Simulation summary

rhodium ditelluride (RhTe<sub>2</sub>) in Pa-3; r²SCAN; smallest unscreened plasma frequency for any polarisation direction 4.01 eV; ω<sub>p</sub> (maximum over directions) 4.01 eV; v<sub>F</sub> (rms) 4.72 10⁵ m/s; ρ<sub>0λ</sub> 15.2 10⁻¹⁶ Ω m²; best-axis ρλ product 15.2 10⁻¹⁶ Ω m²; ρλ along the worst axis 15.2 10⁻¹⁶ Ω m²
Ga1 Ru2 V1 in Cmcm; PBE; smallest unscreened plasma frequency for any polarisation direction 1.33 eV; ω<sub>p</sub> (maximum over directions) 1.83 eV; v<sub>F</sub> (rms) 2.10 10⁵ m/s; ρ<sub>0λ</sub> 44.6 10⁻¹⁶ Ω m²; best-axis ρλ product 33.7 10⁻¹⁶ Ω m²; ρλ along the worst axis 60.8 10⁻¹⁶ Ω m²
K3Ni2P2 in C2/m; PBEsol; smallest unscreened plasma frequency for any polarisation direction 0.41 eV; ω<sub>p</sub> (maximum over directions) 2.77 eV; v<sub>F</sub> (rms) 2.31 10⁵ m/s; ρ<sub>0λ</sub> 42.4 10⁻¹⁶ Ω m²; best-axis ρλ product 17.4 10⁻¹⁶ Ω m²; ρλ along the worst axis 462.6 10⁻¹⁶ Ω m²
Ca1 Mg1 Pd1 in Pnma; r²SCAN; smallest unscreened plasma frequency for any polarisation direction 4.12 eV; ω<sub>p</sub> (maximum over directions) 4.75 eV; v<sub>F</sub> (rms) 6.56 10⁵ m/s; ρ<sub>0λ</sub> 16.9 10⁻¹⁶ Ω m²; best-axis ρλ product 15.2 10⁻¹⁶ Ω m²; ρλ along the worst axis 19.7 10⁻¹⁶ Ω m²
Ba2 Cd2 P1 in R-3m; r²SCAN; smallest unscreened plasma frequency for any polarisation direction 1.30 eV; ω<sub>p</sub> (maximum over directions) 3.36 eV; v<sub>F</sub> (rms) 4.52 10⁵ m/s; ρ<sub>0λ</sub> 31.7 10⁻¹⁶ Ω m²; best-axis ρλ product 22.5 10⁻¹⁶ Ω m²; ρλ along the worst axis 173.6 10⁻¹⁶ Ω m²
Mg2 Ni3 Si1 in R-3m; r²SCAN; smallest unscreened plasma frequency for any polarisation direction 2.81 eV; ω<sub>p</sub> (maximum over directions) 5.15 eV; v<sub>F</sub> (rms) 4.37 10⁵ m/s; ρ<sub>0λ</sub> 16.7 10⁻¹⁶ Ω m²; best-axis ρλ product 9.5 10⁻¹⁶ Ω m²; ρλ along the worst axis 26.8 10⁻¹⁶ Ω m²
Li2PdH2 in I4/mmm; r²SCAN; smallest unscreened plasma frequency for any polarisation direction 0.92 eV; ω<sub>p</sub> (maximum over directions) 3.97 eV; v<sub>F</sub> (rms) 7.89 10⁵ m/s; ρ<sub>0λ</sub> 37.4 10⁻¹⁶ Ω m²; best-axis ρλ product 25.6 10⁻¹⁶ Ω m²; ρλ along the worst axis 468.3 10⁻¹⁶ Ω m²
Ru2 Si2 Th1 in I4/mmm; r²SCAN; smallest unscreened plasma frequency for any polarisation direction 3.59 eV; ω<sub>p</sub> (maximum over directions) 5.92 eV; v<sub>F</sub> (rms) 5.51 10⁵ m/s; ρ<sub>0λ</sub> 14.3 10⁻¹⁶ Ω m²; best-axis ρλ product 9.0 10⁻¹⁶ Ω m²; ρλ along the worst axis 20.2 10⁻¹⁶ Ω m²
Ni3 P3 Ta2 in Amm2; PBEsol; smallest unscreened plasma frequency for any polarisation direction 2.01 eV; ω<sub>p</sub> (maximum over directions) 2.54 eV; v<sub>F</sub> (rms) 2.62 10⁵ m/s; ρ<sub>0λ</sub> 28.2 10⁻¹⁶ Ω m²; best-axis ρλ product 21.8 10⁻¹⁶ Ω m²; ρλ along the worst axis 34.5 10⁻¹⁶ Ω m²
NbCrSi in P-62m; PBE; smallest unscreened plasma frequency for any polarisation direction 1.59 eV; ω<sub>p</sub> (maximum over directions) 2.40 eV; v<sub>F</sub> (rms) 1.85 10⁵ m/s; ρ<sub>0λ</sub> 27.3 10⁻¹⁶ Ω m²; best-axis ρλ product 16.9 10⁻¹⁶ Ω m²; ρλ along the worst axis 39.5 10⁻¹⁶ Ω m²
Na3Cu4Se4 in P2/m; r2SCAN+rVV10; smallest unscreened plasma frequency for any polarisation direction 0.40 eV; ω<sub>p</sub> (maximum over directions) 3.89 eV; v<sub>F</sub> (rms) 3.72 10⁵ m/s; ρ<sub>0λ</sub> 39.3 10⁻¹⁶ Ω m²; best-axis ρλ product 13.7 10⁻¹⁶ Ω m²; ρλ along the worst axis 670.2 10⁻¹⁶ Ω m²
NbW2Al8 in C2/m; PBE; smallest unscreened plasma frequency for any polarisation direction 1.59 eV; ω<sub>p</sub> (maximum over directions) 1.91 eV; v<sub>F</sub> (rms) 1.82 10⁵ m/s; ρ<sub>0λ</sub> 29.9 10⁻¹⁶ Ω m²; best-axis ρλ product 26.3 10⁻¹⁶ Ω m²; ρλ along the worst axis 37.0 10⁻¹⁶ Ω m²